Simulation summary

Within HSE06, LuCuOS (space group Cmme) (remark: without LO-TO splitting) is found to have a top zone-centre optical mode of 567 cm-1.
Within r2SCAN, Si3C (space group P-3m1) (+3% uniaxial strain along [11-20], other dimensions held) is found to have a wavenumber of the lowest-lying optical phonon at the Brillouin zone centre (negative if imaginary) of 95.76 cm-1.
chalcopyrite ZnSiAs2 (space group I-42d, tetragonal) was studied in PBEsol (remark: without LO-TO splitting), where its top zone-centre optical mode equals 390 cm-1.
Within r2SCAN, the Mg-Ta-Pt compound MgTaPt2 (space group P4/mmm, tetragonal) is found to have a mean atomic volume of 15.8 Å^3/atom.
Within PBEsol, Ba1 F1 Sc1 Si1 (space group P4/nmm, tetragonal) (remark: without LO-TO splitting) is found to have a top zone-centre optical mode of 311 cm-1.
Pt3O8 (platinum oxide) (space group R-3, rhombohedral) was studied in SevenNet-l3i5 (machine-learned potential), where its bulk modulus B_0 equals 168 GPa.
Ga3NAs2 (space group P3m1) (+1.2% biaxial strain in the (10-10) plane) was studied in MS-PBEl, where its mean atomic volume equals 19.5 Å^3/atom.
tetragonal ZrO2 (sheared by +4.5% between the [100] and [001] axes) was studied in r2SCAN+D3(BJ), where its total energy per atom referenced to zero strain equals 2.349 meV atom⁻¹ and its shear stress σ_s equals 1.436 GPa.
TaMo3 (space group Fm-3m) was studied in r2SCAN+rVV10, where its formation energy per atom equals -0.12 eV/atom.
Within MACE-MPA-0 (machine-learned potential), AlHf4N4 (aluminum hafnium nitride) (space group I4/m, tetragonal) (at a pressure of 16 GPa) is found to have a mean atomic volume of 11.5 Å^3/atom.
AgSn2As3 (silver tin arsenide) (space group Cc, monoclinic) was studied in optB88-vdW (remark: doubtful: it includes the strain energy of another functional's geometry), where its formation energy per atom equals 0.02 eV/atom.
F1 O1 Y1 (space group P4/nmm, tetragonal) was studied in r2SCAN, where its total (electronic + ionic) dielectric constant equals 21.8.
InB3As2Sb2 (space group P-4m2) was studied in AM05, where its DOS within ~0.2 eV of E_F equals 0.041 states/eV per atom.
Within PBEsol, BaCuZnGa (space group R3m) is found to have a mean atomic volume of 22.7 Å^3/atom.
Within HSE06, Cd1 Ga1 S1 Sb1 (space group R3m, rhombohedral) (-2.4% equibiaxial strain in (11-20), other strain components zero) is found to have a calculated electronic band gap of 0.96 eV.
Within PBEsol, InGaAlN3 (indium gallium aluminum nitride) (space group Pmm2, orthorhombic) (remark: doubtful) is found to have a total (electronic + ionic) dielectric constant of 10.9.
Within r2SCAN, LiAgAlGaS4 (space group I-4) (remark: doubtful) is found to have a directionally averaged hole effective mass (harmonic mean) of 1.265 m_e.
SrRhSn (space group P4/nmm) (+3% uniaxial strain along [110]) was studied in PBEsol (remark: without LO-TO splitting), where its top zone-centre optical mode equals 190 cm-1.
Cd2Ge (cadmium germanide) (space group Fm-3m, cubic) was studied in PET-MAD-S 1.6 (machine-learned potential) (remark: without LO-TO splitting), where its top zone-centre optical mode equals 106 cm-1.
Al6 As7 B1 (space group R3m, rhombohedral) was studied in GFN1-xTB (tight binding), where its mean atomic volume equals 20.5 Å^3/atom.
Within r2SCAN+rVV10, the Mg-Pt-Al compound MgPt2Al (space group P4/mmm, tetragonal) is found to have a DOS within ~0.2 eV of E_F of 0.256 states/eV per atom, a mean Fermi speed of 7.751 10⁵ m/s, a direction-averaged Drude plasma frequency of 6.542 eV, a free-carrier plasma energy in the ab plane of 6.106 eV, a c-axis Drude plasma frequency of 7.335 eV and a (ρλ)_avg over directions of 13.32 10⁻¹⁶ Ω m².
Within PET-MAD-S 1.6+D3(BJ) (machine-learned potential), Ba4AsSe2Cl (space group P2/m) is found to have a bulk modulus B_0 of 35 GPa.
SnSc4Se7 (tin scandium selenide) (space group P-3m1, trigonal) was studied in rVV10 (remark: without LO-TO splitting), where its top zone-centre optical mode equals 270 cm-1.
Br3 Cl1 Pt1 (space group Cc, monoclinic) was studied in r2SCAN+D3(BJ), where its wavenumber of the lowest-lying optical phonon at the Brillouin zone centre (negative if imaginary) equals 36.14 cm-1.